Calculated properties

compound; symmetry; theory; volume [Å³ per atom]
Ta2Nb5VN8; P3m1; DFT-PBE; 13
tetragonal Ba2RuPbO6; No. 123; DFT-PBEsol; 15